Ge4S2SeTe (Pm, no. 6), freestanding sheet, 2 layers by HSE06@PBE -> calculated smallest direct gap 0.685 eV
ordered Ga0.5Al0.5N(11-20) surface (P3m1, no. 156), 9.5 Å film by HSE06@PBE -> calculated smallest direct gap 3.477 eV
ZrSn2S6 (C2/m), sheet, 2 layers by GLLB-SC -> calculated smallest direct gap 2.415 eV
ordered Sn0.25Ge0.75I2 (R-3m, no. 166), freestanding sheet, 2 layers by DFT (LDA) -> calculated smallest direct gap 2.014 eV